Simulation summary

PET-OMAD-S (machine-learned potential) run on YSc2Hf3C3N3 (Cm) finished: bulk modulus K = 201 GPa
MACE-MPA-0 (machine-learned potential) run on Fe5Ni7 (C2/m) finished: bulk modulus K = 180 GPa
DFT-PBEsol run on Sr3Au2In7 (C2/m) finished: bulk modulus K = 50 GPa
r²SCAN+D3(BJ) run on BiSeCl (bismuth selenochloride) (P2_1/m) finished: bulk modulus K = 21 GPa
SevenNet-l3i5 (machine-learned potential) run on Zr4Ti2Ge3 (Amm2) finished: bulk modulus K = 115 GPa
DFT-PBEsol run on YZr3Cu2 (P4mm) finished: bulk modulus K = 98 GPa
PET-OMAD-S (machine-learned potential) run on CdBe2Se3 (Cc) finished: bulk modulus K = 65 GPa
PET-OMAD-S (machine-learned potential) run on SrAgAl5Ga (P4mm) finished: bulk modulus K = 63 GPa
DFT-PBEsol run on Ra2CaSeO6 (Fm-3m) finished: bulk modulus K = 117 GPa
DFT-PBEsol run on Ti6CoS2 (P-62m) finished: bulk modulus K = 163 GPa
DFT-PBEsol run on MgZnAl4O8 (Amm2) finished: bulk modulus K = 212 GPa
PET-OMat-S (machine-learned potential) run on Ti2RhPtCuAgAl2 (I-4) finished: bulk modulus K = 153 GPa